We ran r²SCAN on the Ti7W8 (110) surface [P4_2/mnm] and found that its surface energy is 2.56 J/m2.